HSE06 + SOC gives the Al0.3125Ga0.6875As/Al0.1875Ga0.8125As0.875P0.125 interface, strained to GaAs (001) an Ec(second layer) - Ec(first layer) of -0.050 eV, an Ev(first layer) - Ev(second layer) of -0.033 eV, a calculated energy gap of the first layer of 1.718 eV and a calculated energy gap of the second layer of 1.635 eV.
HSE06 + SOC predicts that In0.0625Al0.875Ga0.0625As/In0.125Ga0.875P on GaAs(001) has an Ec(second layer) - Ec(first layer) of -0.039 eV, an Ev(first layer) - Ev(second layer) of -0.131 eV, a calculated energy gap of the first layer of 1.917 eV and a calculated energy gap of the second layer of 1.747 eV.
HSE06 + SOC gives In0.4375Al0.5625As/InAs0.375P0.625 on InP(001) an Ec(second layer) - Ec(first layer) of -0.483 eV, an Ev(first layer) - Ev(second layer) of -0.089 eV, a calculated energy gap of the first layer of 1.528 eV and a calculated energy gap of the second layer of 0.956 eV.
HSE06 + SOC predicts that the In0.3125Al0.4375Ga0.25As/Al0.875Ga0.125As interface, strained to GaAs (001) has an Ec(second layer) - Ec(first layer) of 0.044 eV, an Ev(first layer) - Ev(second layer) of 0.383 eV, a calculated energy gap of the first layer of 1.537 eV and a calculated energy gap of the second layer of 1.965 eV.
HSE06 + SOC predicts that the In0.875Ga0.125P/InAs0.1875P0.8125 interface, strained to InP (001) has an Ec(second layer) - Ec(first layer) of -0.100 eV, an Ev(first layer) - Ev(second layer) of -0.079 eV, a calculated energy gap of the first layer of 1.345 eV and a calculated energy gap of the second layer of 1.166 eV.
a dielectric-dependent hybrid + SOC predicts that KNbO3/SrSnO3 on SrSnO3(001) (remark: this method failed a lab check: barrier for electrons) has an Ec(second layer) - Ec(first layer) of 0.751 eV.
a dielectric-dependent hybrid + SOC gives the SrHfO3/SrSnO3 interface, strained to SrSnO3 (001) (remark: this method failed a lab check: barrier for electrons) an Ec(second layer) - Ec(first layer) of -2.258 eV.
a dielectric-dependent hybrid + SOC gives the KTa0.75Nb0.25O3/KNbO3 interface, strained to SrTiO3 (001) (remark: this method failed a lab check: barrier for electrons) an Ec(second layer) - Ec(first layer) of -0.427 eV.